When a Ga atom (bonded to 5 O; 3.96 Å from the defect) at interstitial H (charge -1; as a hydroxyl; nearest metals Ga at 2.5 Å, In at 2.7 Å, Ga at 2.8 Å, Ga at 3.0 Å and In at 3.1 Å) in a-InGaO (In:Ga = 1:2) is calculated with HSE06 on r2SCAN geometries (remark: such values missed their lab check; a learned potential made the glass; metals trap two of the electrons, and in HSE06 such forms are almost never as stable as charge +1), the quadrupole coupling C_Q of ⁷¹Ga is -34.1 MHz.
When a Ga atom (bonded to 4 O; 3.73 Å from the defect) at an O vacancy (charge 0; the missing O was bonded to 1 In, 1 Ga and 1 Zn; nearest metals In at 1.8 Å, Ga at 2.0 Å, Zn at 2.2 Å, In at 3.3 Å and In at 3.5 Å) in amorphous In-Ga-Zn-O (In:Ga:Zn = 2:3:1) is calculated with HSE06 on r2SCAN geometries (remark: such values missed their lab check; a learned potential made the glass; includes a lasting rearrangement of the glass; the sign means little, as η is near 1), the quadrupole coupling C_Q of ⁷¹Ga is 12.9 MHz.
We ran HSE06 on r2SCAN geometries on a Ga atom (neighbours O at 1.84, 1.85 and 1.87 Å; H at 1.58 Å; nearest metal Ga at 2.90 Å; 1.58 Å from the defect) at an O vacancy with one H 3.0 Å away (charge -1; as H on metal; the missing O was bonded to 3 Ga; the metals nearest to the vacant site are Ga at 1.4 Å, Ga at 1.7 Å, Ga at 2.2 Å, Ga at 3.5 Å and Ga at 3.5 Å) in a-InGaO (In:Ga = 1:5) (remark: such values missed their lab check; a learned potential made the glass; metals trap two of the electrons, and in HSE06 such forms are almost never as stable as charge +1; includes a lasting rearrangement of the glass) and found that its quadrupole coupling C_Q of ⁷¹Ga is 8.1 MHz and its field-gradient asymmetry η is 0.74.
When a Ga atom (bonded to 4 O; 3.09 Å from the defect) at an O vacancy with one H 3.7 Å away (charge -1; as H on metal; the missing O was bonded to 1 Ga and 3 Zn; the metals nearest to the vacant site are Ga at 1.3 Å, Ga at 1.7 Å, Zn at 2.3 Å, Zn at 3.3 Å and Zn at 3.4 Å) in amorphous In-Ga-Zn-O (In:Ga:Zn = 1:3:6) is calculated with r2SCAN (remark: such values missed their lab check; a learned potential made the glass; metals trap two of the electrons, and in HSE06 such forms are almost never as stable as charge +1), the quadrupole coupling C_Q of ⁷¹Ga is -19.4 MHz and the field-gradient asymmetry η is 0.74.
We ran HSE06 on r2SCAN geometries on a Ga atom (bonded to 4 O at 1.81 to 1.86 Å) (the lower in coupling of 2 such) in a-GaZnO (Ga:Zn = 2:1) (defect-free, quenched sample 5) (remark: such values missed their lab check; a learned potential made the glass) and found that its quadrupole coupling C_Q of ⁷¹Ga is -16.8 MHz.
When a Ga atom (bonded to 4 O at 1.79 to 1.90 Å) in a-GaZnO (Ga:Zn = 1:2) (defect-free, quenched sample 6) is calculated with r2SCAN (remark: such values missed their lab check; a learned potential made the glass), the quadrupole coupling C_Q of ⁷¹Ga is -19.5 MHz and the field-gradient asymmetry η is 0.64.
When a Ga atom (with a share of the trapped electrons; neighbours O at 1.92, 1.93 and 1.97 Å; nearest metal Zn at 2.63 Å; 1.55 Å from the defect) at an O vacancy holding one H (charge -1; as H on metal; the missing O was bonded to 1 In, 2 Ga and 1 Zn; nearest metals Ga at 1.5 Å, Zn at 1.7 Å, In at 2.4 Å, Ga at 2.5 Å and Ga at 2.9 Å) in a-InGaZnO4 is calculated with LAK on r2SCAN geometries (remark: such values missed their lab check; a learned potential made the glass; it may ionize in a larger cell; metals trap two of the electrons, and in HSE06 such forms are almost never as stable as charge +1), the quadrupole coupling C_Q of ⁷¹Ga is 22.6 MHz and the field-gradient asymmetry η is 0.84.
We ran HSE06 on r2SCAN geometries on a Ga atom (bonded to 5 O; 3.72 Å from the defect) at interstitial H (charge +1; as a hydroxyl; nearest metals In at 2.7 Å, In at 2.7 Å, In at 2.8 Å, Ga at 3.1 Å and In at 3.5 Å) in a-InGaO (In:Ga = 3:1) (remark: such values missed their lab check; a learned potential made the glass) and found that its quadrupole coupling C_Q of ⁷¹Ga is 20.0 MHz.
We ran r2SCAN on a Ga atom (neighbours O at 1.95, 1.96, 1.97, 2.11 and 2.13 Å; H at 1.61 Å; nearest metal Zn at 2.77 Å; 1.61 Å from the defect) at interstitial H (charge -1; as H on metal; nearest metals Ga at 1.6 Å, In at 2.6 Å, Ga at 2.7 Å, Zn at 2.7 Å and Ga at 2.8 Å) in amorphous In-Ga-Zn-O (In:Ga:Zn = 2:1:1) (remark: such values missed their lab check; a learned potential made the glass; usually not the lowest form at this charge) and found that its quadrupole coupling C_Q of ⁷¹Ga is -25.8 MHz and its field-gradient asymmetry η is 0.25.
We ran LAK on r2SCAN geometries on a Ga atom (bonded to 4 O; 3.49 Å from the defect) at an O vacancy (charge +2; the missing O was bonded to 2 Ga and 1 Zn; nearest metals Ga at 2.0 Å, Ga at 2.1 Å, Zn at 2.5 Å, Ga at 3.3 Å and Ga at 3.4 Å) in a-GaZnO (Ga:Zn = 1:1) (remark: such values missed their lab check; a learned potential made the glass) and found that its quadrupole coupling C_Q of ⁷¹Ga is 11.2 MHz.
We ran r2SCAN on a Ga atom (bonded to 4 O at 1.80 to 1.85 Å) in amorphous Ga-Zn oxide (Ga:Zn = 5:1) (defect-free, quenched sample 7) (remark: such values missed their lab check; a learned potential made the glass) and found that its quadrupole coupling C_Q of ⁷¹Ga is 13.1 MHz and its field-gradient asymmetry η is 0.38.
When a Ga atom (bonded to 5 O; 2.95 Å from the defect) at interstitial H (charge -1; as H on metal; nearest metals In at 1.8 Å, Ga at 2.2 Å, Zn at 2.6 Å, Zn at 2.7 Å and Ga at 2.9 Å) in amorphous In-Ga-Zn-O (In:Ga:Zn = 5:1:6) is calculated with LAK on r2SCAN geometries (remark: such values missed their lab check; a learned potential made the glass; usually not the lowest form at this charge), the quadrupole coupling C_Q of ⁷¹Ga is 14.4 MHz.
When a Ga atom (bonded to 4 O; 3.55 Å from the defect) at an O vacancy holding one H (charge -1; as H on metal; the missing O was bonded to 2 In and 1 Ga; nearest metals Ga at 1.5 Å, In at 2.0 Å, In at 2.6 Å, In at 3.2 Å and Ga at 3.2 Å) in a-InGaO (In:Ga = 2:1) is calculated with HSE06 on r2SCAN geometries (remark: such values missed their lab check; a learned potential made the glass; it may ionize in a larger cell; metals trap two of the electrons, and in HSE06 such forms are almost never as stable as charge +1), the quadrupole coupling C_Q of ⁷¹Ga is 17.2 MHz.
We ran HSE06 on r2SCAN geometries on a Ga atom (bonded to 4 O at 1.83 to 1.89 Å) in amorphous In-Ga-Zn-O (In:Ga:Zn = 3:2:1) (defect-free, quenched sample 3) (remark: such values missed their lab check; a learned potential made the glass) and found that its quadrupole coupling C_Q of ⁷¹Ga is -17.5 MHz.
We ran HSE06 on r2SCAN geometries on a Ga atom (bonded to 4 O; 2.88 Å from the defect) at an O vacancy holding two H (charge +2; as one H on metal and a hydroxyl; the missing O was bonded to 2 In and 1 Zn; nearest metals In at 1.8 Å, Zn at 2.5 Å, Zn at 2.7 Å, In at 2.8 Å and Zn at 3.2 Å) in amorphous In-Ga-Zn oxide (In:Ga:Zn = 2:1:2) (remark: such values missed their lab check; a learned potential made the glass; the structure isn't a minimum in HSE06; includes a lasting rearrangement of the glass) and found that its quadrupole coupling C_Q of ⁷¹Ga is -9.5 MHz.
When a Ga atom (neighbours O at 1.83, 1.83, 1.85 and 1.95 Å; nearest metal Ga at 2.95 Å; 2.27 Å from the defect) at interstitial H (charge +1; as a hydroxyl; nearest metals Ga at 2.3 Å, Zn at 2.4 Å, Zn at 2.5 Å, Zn at 2.7 Å and Ga at 2.9 Å) in amorphous In-Ga-Zn-O (In:Ga:Zn = 1:3:2) is calculated with r2SCAN (remark: such values missed their lab check; a learned potential made the glass; includes a lasting rearrangement of the glass), the quadrupole coupling C_Q of ⁷¹Ga is 26.0 MHz and the field-gradient asymmetry η is 0.48.